1. defect chalcopyrite cadmium indium telluride, -0.8% uniaxial deformation along [001]: LDA CBM effective mass 0.08 m_e; vs experiment: unstrained CdIn2Te4 (I-4): electron mass = 0.15 m_e (approximate, thermoelectric power)
2. BaHg [Pm-3m]: PBE+D3 density of states within about 0.2 eV of the Fermi energy 0.697 states/eV per atom, mean magnitude of the group velocity on the Fermi surface 6.656 10⁵ m/s
3. Al1 As3 Ga2 [Imm2, orthorhombic], -1% isotropic strain within the (001) plane: PBEsol lowest Γ-point phonon frequency excluding acoustic modes (imaginary reported as negative) 74.25 cm⁻¹
4. TiW3 [P2/m], +0.75% uniaxial strain along [001]: LDA density of states within about 0.2 eV of the Fermi energy 0.855 states/eV per atom, energy relative to the unstrained structure 0.640 meV atom⁻¹, σ_uniaxial (tensile > 0) 1.930 GPa